DFT results

Formula & Space group & Case & Method & Remark & Result \\
\hline
NiSi (nickel monosilicide) & Pnma & I bound to the Si vacancy, I coordinated by 6 Ni and 3 Si, vacancy formation energy included, I referenced to I2 gas and removed Si to elemental Si & PBEsol on rescaled r²SCAN geometries & not checked against measurements & solution energy (without zero-point energy) 3.77 eV; solution energy (with zero-point energy from r2SCAN) 3.79 eV \\
ScAl & Pm-3m & Ca on Sc's site & RPBE on r²SCAN geometries & not checked against measurements & solution energy (against bulk Ca and bulk Sc) 0.85 eV \\
WC (tungsten monocarbide) & P$\bar{6}$m2 & Ge$_{\mathrm{W}}$ defect, rich limits from the elemental reference phases or the onset of spontaneous vacancy formation, neglecting secondary compound phases & r2SCAN & not checked against measurements & solution energy (W-rich, Ge from bulk Ge) 5.70 eV; solution energy (C-rich, Ge from bulk Ge) 5.24 eV \\
Pd (palladium) & Fm$\bar{3}$m & F$_{\mathrm{i}}$ defect, most favorable position, F 4-fold coordinated by Pd, with respect to F in gaseous F$_2$ & r2SCAN & not checked against measurements; run without spin, though r2SCAN would give the crystal moments & solution energy (without zero-point energy) 0.95 eV; solution energy (with zero-point energy) 0.98 eV \\
one Mn interstitial in carbon-doped oxide (SiCOH) with one in four bridges being CH$_2$ & - & q = +1 e, Fermi level in mid-gap, arithmetic mean over the global-minimum sites of the cells & PBEsol on r²SCAN geometries & not checked against measurements; the glass is a bond-switching model & solution energy (against bulk Mn) 3.89 eV; solution energy (against a free Mn atom) -0.66 eV \\
NiSi$_2$ (nickel disilicide) & Fm$\bar{3}$m & F bound to the Si vacancy, F coordination: 1 Si + 1 Ni, incl. E$_f$(V_Si) vs. elemental Si, F source: HF, H$_2$ released & PBEsol on rescaled r²SCAN geometries & not checked against measurements & solution energy (without zero-point energy) 2.15 eV; solution energy (with zero-point energy from r2SCAN) 2.09 eV \\
AuAl$_2$ (purple gold) & Fm$\bar{3}$m & Co$_{\mathrm{Al}}$ defect, rich limits from the elemental reference phases or the onset of spontaneous vacancy formation, neglecting secondary compound phases & PBEsol on r²SCAN geometries & not checked against measurements & solution energy (Au-rich, Co from bulk Co) 1.15 eV; solution energy (Al-rich, Co from bulk Co) 1.82 eV \\
glassy GeSe$_2$ & - & one NH3 molecule, most stable site in a single supercell, center 1.65 Å from the nearest unperturbed host atom, shortest guest–host distance d(N–Ge) = 2.00 Å & rev-vdW-DF2 on r²SCAN+rVV10 geometries & not checked against measurements; a learned potential made the glass; bonds of the glass change & solution energy (from the free gas, negative if bound) -0.41 eV \\
RhAl (rhodium aluminide) & Pm$\bar{3}$m & Sn$_{\mathrm{Rh}}$ defect & r2SCAN & not checked against measurements; may not be converged with the cell's size & solution energy (against bulk Sn and bulk Rh) 5.12 eV \\
MoN (molybdenum mononitride) & Pnma & Be$_{\mathrm{Mo}}$ defect & optB86b-vdW on r²SCAN geometries & not checked against measurements; the perfect host can distort, which makes this less sure & solution energy (against bulk Be and bulk Mo) 0.42 eV \\
TaN (tantalum mononitride) & P$\bar{6}$2m & Ag$_{\mathrm{Ta}}$ defect, lowest of the nonequivalent sites, elemental-reference or zero-vacancy-energy bounds for the rich limits, equilibrium with other compounds disregarded & r2SCAN & not checked against measurements; may not be converged with the cell's size & solution energy (Ta-rich, Ag from bulk Ag) 4.73 eV; solution energy (N-rich, Ag from bulk Ag) 2.04 eV \\
Ni$_2$Si (dinickel silicide) & Pnma & S$_{\mathrm{i}}$ defect, lowest-energy site, S coordinated by 4 Ni and 2 Si, relative to gas-phase S$_2$ & r2SCAN & not checked against measurements; the small cell strains the interstitial, raising its energy & solution energy (without zero-point energy) 3.84 eV; solution energy (with zero-point energy) 3.88 eV \\
amorphous SiO2 of low density & - & one NO molecule, at one cell's lowest site, centred 3.11 Å from the nearest atom of the undisturbed glass, closest contact N to O 2.94 Å & r²SCAN on r²SCAN+rVV10 geometries & not checked against measurements; the glass is a bond-switching model; the search can miss sites where the gas takes an electron or reacts & solution energy (from the free gas, negative if bound) -0.13 eV \\
TiC (titanium monocarbide) & Fm$\bar{3}$m & Cd$_{\mathrm{i}}$ defect & optB86b-vdW on r²SCAN geometries & not checked against measurements; it pushes an atom of C off its site & solution energy (against bulk Cd) 8.27 eV \\
Nb (niobium metal) & Im$\bar{3}$m & K$_{\mathrm{Nb}}$ defect & PBEsol on r²SCAN geometries & not checked against measurements & solution energy (against bulk K) 5.41 eV \\
interstitial Y in organosilicate glass (SiCOH) with a methyl-to-Si ratio of 1 & - & q = +2 e, Fermi level in mid-gap, arithmetic mean over the global-minimum sites of the cells & HSE06 on r²SCAN geometries & not checked against measurements; the glass is a bond-switching model & solution energy (against a free Y atom) -2.99 eV \\
extra Ni atom in borophosphosilicate glass with 3 B and 2 P per 14 Si & - & q = +1 e, Fermi level in mid-gap, arithmetic mean over the global-minimum sites of the cells & r²SCAN+rVV10 on r²SCAN geometries & not checked against measurements; the glass is a bond-switching model & solution energy (against bulk Ni) 1.58 eV; solution energy (against a free Ni atom) -3.27 eV \\
an extra Ga atom in amorphous La2Si2O7 & - & charge +2, Fermi level at mid-gap, mean over cells' lowest sites & DD-PBE0 on r²SCAN geometries & not checked against measurements; a learned potential made the glass & solution energy (against a free Ga atom) -2.49 eV \\
Mo$_3$Si (trimolybdenum silicide) & Pm$\bar{3}$n & Rh$_{\mathrm{i}}$ defect & PBEsol on r²SCAN geometries & not checked against measurements & solution energy (against bulk Rh) 5.98 eV \\
NbN (niobium mononitride) & P$\bar{6}$m2 & Ti$_{\mathrm{Nb}}$ defect, rich limits from the elemental reference phases or the onset of spontaneous vacancy formation, neglecting secondary compound phases & RPBE on r²SCAN geometries & not checked against measurements & solution energy (Nb-rich, Ti from bulk Ti) -0.56 eV; solution energy (N-rich, Ti from bulk Ti) -2.47 eV \\
IrAl & Pm$\bar{3}$m & Sb$_{\mathrm{Ir}}$ defect & r2SCAN & not checked against measurements; the ideal crystal is unstable in this method; may not be converged with the cell's size & solution energy (against bulk Sb and bulk Ir) 5.77 eV \\
Ta interstitial in hydrogenated amorphous silicon carbonitride (a-SiCN:H, 39 at.% H) & - & q = +3 e, Fermi level in mid-gap, arithmetic mean over the global-minimum sites of the cells & r2SCAN & not checked against measurements; the glass is a bond-switching model; an electronic state is unsure; the glass settled further in some cells & solution energy (against bulk Ta) 6.05 eV; solution energy (against a free Ta atom) -1.87 eV \\
Ta$_2$N (tantalum heminitride) & P$\bar{3}$1m & In$_{\mathrm{Ta}}$ defect, rich limits from the elemental reference phases or the onset of spontaneous vacancy formation, neglecting secondary compound phases & r2SCAN & not checked against measurements & solution energy (Ta-rich, In from bulk In) 3.24 eV; solution energy (N-rich, In from bulk In) 1.69 eV \\
IrSi (iridium monosilicide) & Pnma & W$_{\mathrm{Ir}}$ defect & r2SCAN & not checked against measurements & solution energy (against bulk W and bulk Ir) 1.85 eV \\
Ta$_4$N$_5$ & I4/m & F$_{\mathrm{i}}$ defect, most favorable position, F surrounded by 6 N and 3 Ta atoms, supplied by HF decomposition with H$_2$ evolution & PBEsol on rescaled r²SCAN geometries & not checked against measurements & solution energy (without zero-point energy) 3.38 eV; solution energy (with zero-point energy from r2SCAN) 3.34 eV \\
V$_2$N (divanadium nitride) & P$\bar{3}$1m & Mo$_{\mathrm{V}}$ defect & PBEsol on r²SCAN geometries & not checked against measurements & solution energy (against bulk Mo and bulk V) 1.10 eV \\
amorphous La$_2$Hf$_2$O$_7$ with one added Al atom & - & q = +3 e, Fermi level in mid-gap, arithmetic mean over the global-minimum sites of the cells & r2SCAN & not checked against measurements; a learned potential made the glass & solution energy (against bulk Al) -3.54 eV; solution energy (against a free Al atom) -7.13 eV \\
amorphous Zn$_2$SiO$_4$ with one added Ca atom & - & q = +2 e, Fermi level in mid-gap, arithmetic mean over the global-minimum sites of the cells & PBEsol on r²SCAN geometries & not checked against measurements; a learned potential made the glass & solution energy (against bulk Ca) -5.42 eV; solution energy (against a free Ca atom) -7.53 eV \\
Ti$_2$AlN & P6$_3$/mmc & Cl$_{\mathrm{i}}$ defect, most favorable position, Cl surrounded by 2 Ti and 3 Al atoms, supplied by HCl decomposition with H$_2$ evolution & PBEsol on rescaled r²SCAN geometries & not checked against measurements & solution energy (without zero-point energy) 2.74 eV; solution energy (with zero-point energy from r2SCAN) 2.75 eV \\
amorphous Si$_4$O$_5$N$_2$ with one added Ti atom & - & q = +1 e, Fermi level in mid-gap, arithmetic mean over the global-minimum sites of the cells & r2SCAN & not checked against measurements; a learned potential made the glass & solution energy (against bulk Ti) 0.59 eV; solution energy (against a free Ti atom) -4.05 eV \\
RuAl (ruthenium monoaluminide) & Pm$\bar{3}$m & Cd$_{\mathrm{Ru}}$ defect, rich limits from the elemental reference phases or the onset of spontaneous vacancy formation, neglecting secondary compound phases & RPBE on r²SCAN geometries & not checked against measurements & solution energy (Ru-rich, Cd from bulk Cd) 1.15 eV; solution energy (Al-rich, Cd from bulk Cd) -0.12 eV \\
TiSi (titanium monosilicide) & Pnma & Y$_{\mathrm{Si}}$ defect & r2SCAN & not checked against measurements & solution energy (against bulk Y and bulk Si) 4.75 eV \\